Computed values

Ge3Si3N8 (R-3m) / DFT (PBE) / theoretical band-gap energy: 1.66 eV